DFT results

threefold vacancy beside Al in polar HfO2 at Δμ(O) = −4 eV was studied in VASP (PBEsol, Makov-Payne), where its depth of the first electron equals 1.19 eV and its relaxation energy of the first electron equals 1.03 eV.